At the unimolecular rate theory on CCSD(T)//PBE0-D3(BJ) level, gaseous RuH2(PF3)4 (10 Pa partial pressure, N₂ buffer gas at 100 Pa) (remark: the same calculation in ωB97M-V missed its lab check on main-group rates) shows a log10(k_max / s⁻¹) for total one-step unimolecular decomposition at 200 °C, with k_max an upper bound of -1.1 and a log10(k_max / s⁻¹) for total one-step unimolecular decomposition at 300 °C, with k_max an upper bound of 2.2.